LaScPt2Zn (#22) by HSE06 hybrid DFT -> density of states within about 0.4 eV of the Fermi level 0.518 states/eV per atom
BaSr2Ca3 (P4/mmm) by r2SCAN+SOC -> density of states within about 0.4 eV of the Fermi level 1.407 states/eV per atom
Ti3MoNi2 (#123) by WC -> density of states within about 0.4 eV of the Fermi level 1.102 states/eV per atom
LaHg3Si (#42) by r2SCAN+SOC -> density of states within about 0.4 eV of the Fermi level 0.326 states/eV per atom
W3Pt (#10) by BEEF-vdW -> density of states within about 0.4 eV of the Fermi level 0.773 states/eV per atom
InAl6Sb3As4 (#12), under an applied pressure of 8 GPa by HSEsol -> density of states within about 0.4 eV of the Fermi level 0.259 states/eV per atom
TaIrPtZn (#119) by DFT (PBEsol) -> density of states within about 0.4 eV of the Fermi level 0.356 states/eV per atom
AuAsS (#62), at the lattice parameters of CuAsS by vdW-DF-cx -> density of states within about 0.4 eV of the Fermi level 0.199 states/eV per atom